cubic ordered CsCd0.5Hg0.5Cl3 (space group Fm-3m, cubic) by r2SCAN meta-GGA (remark: doubtful: it includes the strain energy of another functional's geometry) -> mixing enthalpy with respect to Pm-3m CsCdCl3 and Pm-3m CsHgCl3 2.443 meV per atom